Calculated properties

thermal ALD of W on W(110) from WCl5, then NH3, doses: 10 Pa for 2 s then 100 Pa for 10 s, with 5 s purges by a mean-field microkinetic model on optB88-vdW//rev-vdW-DF2 (worse than guessing on published processes) (remark: this model missed its lab check; saturation is unsure, as dense layers rebuild the surface; no growth of W, with solid WCl3 favoured; that may be false, as this functional puts deposition too far uphill) => net areal density of W atoms added per cycle at 200 °C 0.00 atoms/nm²